{"formula": "Rh(Me-amd)(CO)2 adsorbed on Rh(111) precovered with 5.7 NH per nm²", "case": "1.57 nm² cell, Me-amd: N,N'-dimethylacetamidinate", "xc": "r2SCAN+rVV10//rev-vdW-DF2", "remark": "the same calculation in rev-vdW-DF2 missed its lab check on clean surfaces; the slab's lower magnetic state isn't used", "adsorption energy (negative if bound) [eV]": -2.86}
{"formula": "Ge(100)-(2×1), with one H on each dimer atom", "case": "O atom (in HO3Ru; bonded to Ru, and to Ge of the surface) of reacted RuO4 (split into GeHO3Ru (with GeH from the slab, on Ge) and O (on Ge)), coverage 0.78 per nm²", "xc": "HSE06 ΔSCF on r2SCAN+rVV10 geometries", "remark": "not checked against measurements; other products may be lower; less sure, as electrons probably drifted into a level that the hole pulls down", "core-level O 1s binding-energy shift (relative to O bonded to Ru in gaseous RuO4) [eV]": -5.53}
{"formula": "a single Zn adatom on bare GaAs(110)", "xc": "transition-state theory on HSE06//r2SCAN+rVV10 with r2SCAN+rVV10's prefactor", "remark": "the same calculation in r2SCAN+rVV10 missed its lab check on barriers", "rate per path of hopping in the easiest direction (25 °C) [s⁻¹]": 300, "rate per path of hopping in the easiest direction (100 °C) [s⁻¹]": 32000, "rate per path of hopping in the easiest direction (250 °C) [s⁻¹]": 6.5e+06, "rate per path of hopping in the easiest direction (400 °C) [s⁻¹]": 1.2e+08}
{"formula": "anatase TiO2", "case": "Bi incorporated on the Ti sublattice, charge -1, atom: Bi with 6 O at 2.17 to 2.30 Å, part of the defect", "xc": "HSE06 ΔSCF on r2SCAN geometries", "remark": "such values missed their lab check, which had only other elements; the frozen core may make Bi's shifts too large", "core-level Bi 4f binding-energy shift (relative to Bi on Ti's site at charge +1) [eV]": -1.26}
{"formula": "In-Zn-O in the amorphous phase (In:Zn at. ratio 1:2)", "case": "Zn atom (bonded to 3 O; to 4 O without the defect; 1.63 Å from the defect) at an O vacancy (charge 0; the missing O was bonded to 4 Zn; nearest metals Zn at 1.4 Å, Zn at 1.6 Å, Zn at 1.7 Å, Zn at 2.3 Å and Zn at 3.1 Å)", "xc": "LAK on r2SCAN geometries", "remark": "such values missed their lab check; a learned potential made the glass", "quadrupole coupling C_Q of ⁶⁷Zn [MHz]": -15.3}
{"formula": "monoclinic HfO2", "case": "S–W complex (S(O)–W(Hf)), charge 0, spin 1, on the O site with 3 Hf at a mean 2.08 Å, about C1 symmetry, nucleus: S with 1 W at 2.28 Å and 2 Hf at 2.39 to 2.53 Å, part of the defect, 2.28 Å from the atom with the most spin", "xc": "DD-PBE0 on HSE06 geometries", "remark": "the isotropic part lacks core polarization", "isotropic ³³S hyperfine coupling a [MHz]": -5.32, "axial ³³S hyperfine coupling b (A∥ = a + 2b) [MHz]": -1.43}
{"formula": "tetragonal MgZnSe2", "sg": "P-4m2", "case": "P incorporated on the Zn sublattice, ordered phase of the alloy", "xc": "r2SCAN+rVV10", "unpaired electrons (charge +3)": 0.0, "unpaired electrons (charge +2)": 1, "unpaired electrons (charge +1)": 0.0, "unpaired electrons (charge 0)": 1, "unpaired electrons (charge -1)": 0.0, "unpaired electrons (charge -2)": 1}
{"formula": "Pca21 HfO2 with Se replacing 3.12% of the anions", "case": "shift-across path via Pbcm (O crosses the cation planes), homogeneous reversal, Hf32O62Se2 cell, zero stress", "xc": "HSE06 on r2SCAN+rVV10 geometries", "remark": "not checked against measurements", "switching barrier [meV per formula unit]": 125.6}
{"formula": "ZnSe", "sg": "F-43m", "case": "Se vacancy at the Se core of the 30° Shockley partial, Burgers vector 1/6⟨112⟩, line along ⟨110⟩, glide plane (111), lowest core structure found, one defect per 16.0 Å of line", "xc": "r²SCAN", "distance of its best site from the core's centre (charge +2) [Å]": 1.9, "excess Voronoi volume of its best site in the clean core (charge +2) [%]": -0.4}
{"formula": "amorphous GeSe2", "case": "reaction Ge-Se + H2 → Ge-H + H-Se of one molecule with one Ge-Se bond, at one 2.53 Å bond picked for a low transition state, with the attacked Ge bonded to 3 Se, and the leaving Se to 2 Ge at an angle of 89° to the bond", "xc": "PBE0-D3(BJ) on r2SCAN+rVV10 geometries", "remark": "a learned potential made the glass", "theoretical gap of the cell at Γ (before the molecule comes) [eV]": 2.39, "theoretical gap of the cell at Γ (with the molecule beside it, before it reacts) [eV]": 2.40, "theoretical gap of the cell at Γ (at the transition state) [eV]": 2.53, "theoretical gap of the cell at Γ (in the product) [eV]": 2.31}
{"formula": "4H-SiC", "case": "Cl–P complex (Cl(C)–P(Si)), 4H polytype, charge +1, Cs symmetry, local vibrational mode: the 2nd highest of 3, mostly of atoms other than the defect's P, in a phonon gap", "xc": "r²SCAN", "share of the mode's kinetic energy (on a C 1.81 Å from the defect's P, the higher in share of 2 such)": 0.50, "share of the mode's kinetic energy (on a C 1.81 Å from the defect's P, the lower in share of 2 such)": 0.14, "share of the mode's kinetic energy (on a Si 2.47 Å from the defect's P)": 0.10, "share of the mode's kinetic energy (on the defect's P)": 0.04, "share of the mode's kinetic energy (on a Si 2.46 Å from the defect's P)": 0.02}
{"formula": "GaN", "case": "Cd–Zn complex (Cd(Ga)–Zn(Ga)), ground-state configuration in each charge state", "xc": "HSE06", "remark": "not checked against measurements", "relaxation volume (charge -1, Fermi level at the valence band top) [Å³]": 10.3, "relaxation volume (charge -1, Fermi level at the conduction band bottom) [Å³]": 4.2, "slope of the formation energy with tensile biaxial strain in the (001) plane (charge -1, Fermi level at the valence band top) [meV/%]": -136, "slope of the formation energy with tensile strain under uniaxial stress along [100] (charge -1, Fermi level at the valence band top, minimum over orientations) [meV/%]": -74, "slope of the formation energy with tensile strain under uniaxial stress along [100] (charge -1, Fermi level at the valence band top, maximum over orientations) [meV/%]": -5}
{"formula": "bare Ir(111) surface", "case": "band of the antisymmetric deformation of CH3 bonded to C (4 modes per cell) at the reacting site after the step ZnEt2 → ZnEt* + Et*, cell area 1.0 nm²", "xc": "rev-vdW-DF2", "remark": "not checked against measurements; the product may have lower forms", "infrared intensity (per cell, field normal to the surface) [km/mol]": 1.7}
{"formula": "cuprite (Cu2O)", "case": "Cl–H complex (Cl(O)–H(i)), net charge 0 e", "xc": "r²SCAN", "Bader charge of Cu (one atom 1.9 Å from the defect's centre) [e]": 0.43, "Bader charge of Cu (one atom 2.2 Å from the defect's centre) [e]": 0.48, "Bader charge of Cu (one atom 2.3 Å from the defect's centre) [e]": 0.48, "Bader charge of Cu (one atom 2.5 Å from the defect's centre) [e]": 0.40, "Bader charge of Cu (mean over 2 atoms 3.2 Å from the defect's centre) [e]": 0.56, "Bader charge of O (one atom 3.5 Å from the defect's centre) [e]": -1.09}
{"formula": "Ni atom inserted into amorphous MgSiO3", "case": "Fermi level in the centre of the gap", "xc": "DD-PBE0 on r2SCAN geometries", "remark": "not checked against measurements; a learned potential made the glass", "most stable charge state [e]": 2}
{"formula": "the sublimation Al2(CH2SiMe3)4(OiPr)2(s) → Al2(CH2SiMe3)4(OiPr)2(g) (CH2SiMe3 has SMILES C[Si](C)(C)[CH2-])", "case": "molecular crystal, space group P-1, 2 formula units per primitive cell, hypothetical packing copied from the In analogue", "xc": "r2SCAN-D4//rev-vdW-DF2", "remark": "the same calculation in rev-vdW-DF2 missed its lab check on differences between like compounds", "static sublimation energy (no vibrations) [kJ/mol]": 136.1, "sublimation enthalpy at 298 K (estimated as the static energy minus 2RT) [kJ/mol]": 131.1, "D4 dispersion part of the static sublimation energy [kJ/mol]": 102.7}
{"formula": "In-Ga-O in the amorphous phase (In:Ga at. ratio 3:1)", "case": "O atom (bonded to 3 In and 1 Ga; 2.74 Å from the defect) at interstitial H (charge -1; as H on metal; nearest metals In at 1.7 Å, In at 2.1 Å, In at 2.9 Å, Ga at 3.0 Å and In at 3.6 Å)", "xc": "r²SCAN", "remark": "such values missed their lab check; a learned potential made the glass; usually not the lowest form at this charge; includes a lasting rearrangement of the glass", "quadrupole coupling C_Q of ¹⁷O [MHz]": 2.91, "field-gradient asymmetry η": 0.58}
{"formula": "InP", "case": "Ga incorporated on the P sublattice, charge +3, spin 1/2, about Cs symmetry, nucleus: P with 4 In at 2.51 to 2.58 Å, 4.52 Å from the atom with the most spin, mean of 2 alike", "xc": "HSE06", "remark": "this charge is never the stable one; the isotropic part lacks core polarization", "principal ³¹P hyperfine value (smallest in size) [MHz]": 17.4, "principal ³¹P hyperfine value (middle in size) [MHz]": 18.8, "principal ³¹P hyperfine value (largest in size) [MHz]": 65.3}
{"formula": "amorphous mixed oxide of indium, gallium and zinc in the atomic proportions 5:1:3", "case": "Zn atom (neighbours O at 1.94, 1.94 and 1.98 Å; H at 1.62 Å; nearest metal Zn at 2.85 Å; 1.62 Å from the defect) at an O vacancy holding one H (charge -1; as H on metal; the missing O was bonded to 2 In and 2 Zn; nearest metals In at 1.7 Å, In at 2.0 Å, Zn at 2.3 Å, Zn at 2.9 Å and Ga at 3.6 Å)", "xc": "LAK on r2SCAN geometries", "remark": "such values missed their lab check; a learned potential made the glass; it may ionize in a larger cell; metals trap two of the electrons, and in HSE06 such forms are almost never as stable as charge +1", "quadrupole coupling C_Q of ⁶⁷Zn [MHz]": 21.1, "field-gradient asymmetry η": 0.79}
{"formula": "2H-MoS2 (space group P63/mmc) with Ge replacing 2.08% of the S atoms (7.7×10²⁰ cm⁻³)", "case": "bulk layered compound, periodic impurities in the neutral charge state, lattice vectors from r2SCAN+rVV10 before doping, SOC off", "xc": "TASK on r2SCAN+rVV10 geometries", "remark": "not checked against measurements", "theoretical gap between the doped cell's filled and empty bands (at the sampled k-points) [eV]": 0.284}
{"formula": "MgZnO2, Pmc2₁ phase, with 6.25% of Mg replaced by W (1.3 × 10^21 cm^-3)", "case": "long-range-ordered alloy, q = 0 dopant with periodic images, r2SCAN lattice of the undoped host, site point group m, no SOC", "xc": "HSE06 on r2SCAN geometries", "remark": "not checked against measurements; another form is close in energy, and other methods may prefer it; the conduction band edge is ill-defined", "shift on doping of the lowest level into which the conduction band edge splits (minority spin) [eV]": -0.878, "spectral weight of the lowest level into which the conduction band edge splits (minority spin) [%]": 57, "shift on doping of the second-lowest level into which the conduction band edge splits (minority spin) [eV]": 0.719, "spectral weight of the second-lowest level into which the conduction band edge splits (minority spin) [%]": 41}
{"formula": "amorphous InGaZnO4 with 6.9 OH per nm²", "case": "band of the O-H stretch of hydrogen-bonded OH bonded to Ga and In (the lower in wavenumber of 2 such; one mode per cell) at the reacting site before the step O-H* + O-WF5* → (O)2WF4* + HF (earlier: WF6 binds at O-H and loses F as HF), 1.2 nm² cell", "xc": "rev-vdW-DF2", "remark": "such values missed their lab check in r2SCAN+rVV10; one small patch, and a learned potential made the glass", "harmonic wavenumber [cm-1]": 3100}
{"formula": "(0001) face of hexagonal-phase La2O3 after hydroxylation, with OH at an areal density of 10.0 nm⁻²", "case": "surface O atom (bonded to 2 H and 2 La; donating an H bond to F, donating an H bond to O; 0.2 Å above the adsorbate-free surface's top heavy atom) beside intact adsorbed MoF6, areal coverage of 0.83 per square nanometer", "xc": "r2SCAN ΔSCF on r2SCAN+rVV10 geometries", "remark": "its lab check passed, but had no case like this; one of several forms of this termination; the surface is metastable, as it has a lower form; the substrate's O line converged slowly; a bond of the surface opens", "initial-state part of the O 1s shift (relative to the substrate's own line) [eV]": 2.34}
{"formula": "a single Ge adatom on bare WC(0001), ending in W", "xc": "transition-state theory on RPBE with r2SCAN+rVV10's prefactor", "remark": "the same calculation in r2SCAN+rVV10 missed its lab check on barriers", "rate per path of hopping in the easiest direction (25 °C) [s⁻¹]": 5.2e+06, "rate per path of hopping in the easiest direction (100 °C) [s⁻¹]": 7.2e+07, "rate per path of hopping in the easiest direction (250 °C) [s⁻¹]": 1.4e+09, "rate per path of hopping in the easiest direction (400 °C) [s⁻¹]": 7.5e+09}